Q: What does r²SCAN give for baddeleyite-type TaON?
A: The total magnetic moment per atom is 0.00 μB per atom.